Crystal, Symmetry, Case, Method, Bulk modulus K [GPa]
ZrTaC2, P-3m1, 3/3 superlattice, r2SCAN meta-GGA, 281
half-Heusler YbPtSb, -, -, GGA-PBEsol, 97
BaAu2Ga2, P4/nmm, -, MACE-MPA-0 (machine-learned potential), 55
VW2Si3C6, P3m1, -, PET-MAD-S 1.6 (machine-learned potential), 225
MoWFe6, Amm2, 1 + 1 superlattice, EAM (force field), 208
YBiO3, P3m1, 1/1 superlattice, r2SCAN meta-GGA, 127
InAlSe3, R3m, -, SevenNet-l3i5+D3(BJ) (machine-learned potential), 34
LaNi2Pb, Pmma, -, PET-OMat-S (machine-learned potential), 68
VCrW6, Pmmm, 1/1 superlattice, SevenNet-0 (machine-learned potential), 291
CaMgGeSiN4, P1, 2/2 superlattice, PET-OMat-S (machine-learned potential), 121
Pd2AlGa, P4/mmm, 1/1 superlattice, HSE06 hybrid DFT, 159
Zn4SeTe3, R3m, -, Stillinger-Weber (force field), 64